First-principles data

Task: estimate the PBEsol result for YNbO$_4$ in P2/c (-2% biaxial strain in the (010) plane) (remark: without LO-TO splitting).
Answer: highest-frequency Γ mode without LO–TO splitting 813 cm⁻¹
As measured, unstrained YNbO4 (M fergusonite (monoclinic), C2/c) has a highest zone-centre phonon of 815 cm⁻¹ (powder, Raman-active modes only, Raman spectroscopy).

Task: estimate the SevenNet-l3i5 (machine-learned potential) result for Sr$_2$ZrSi$_2$O$_8$ in P4bm (remark: without LO-TO splitting).
Answer: highest-frequency Γ mode without LO–TO splitting 1011 cm⁻¹

Task: estimate the LDA result for CuAu-ordered InGaSb$_2$ in P$\bar{4}$m2 (+1% biaxial strain in the (001) plane) (remark: without LO-TO splitting).
Answer: highest-frequency Γ mode without LO–TO splitting 199 cm⁻¹

Task: estimate the PBE result for ScGaAl2N4 in Cm (+2.4% biaxial strain in the (010) plane) (remark: without LO-TO splitting).
Answer: highest-frequency Γ mode without LO–TO splitting 672 cm⁻¹